Calculated properties

Within optB88-vdW, rhombohedral Pt<sub>2</sub>HfTe<sub>2</sub> in R-3m is found to have a mean atomic volume of 24.1 Å³ per atom.
rhombohedral LiBe<sub>3</sub>AlO<sub>5</sub> in R3m was studied in HSE, where its computed VBM–CBM gap equals 9.13 eV.
cubic RhSbTe in P2<sub>1</sub>3 was studied in r²SCAN, where its formation energy equals -0.56 eV/atom.
rhombohedral HgTlSi<sub>7</sub>As in R3m was studied in r²SCAN+rVV10, where its net spin moment equals 0.00 μ_B/atom.